Calculated properties

Within a mean-field microkinetic model on rev-vdW-DF2 (worse than guessing on published processes), thermal ALD of W on W(110) using WOCl4 and O2 (doses: 10 Pa for 2 s then 100 Pa for 10 s, with 5 s purges) (remark: this model missed its lab check; saturation is unsure, as dense layers rebuild the surface; no growth of W, with solid W17O47 favoured; that may be false, as this functional puts deposition too far uphill) is found to have a net W GPC at 100 °C of 0.00 atoms/nm², a net W GPC at 200 °C of 0.00 atoms/nm², a net W GPC at 300 °C of 0.00 atoms/nm² and a net W GPC at 400 °C of 0.00 atoms/nm².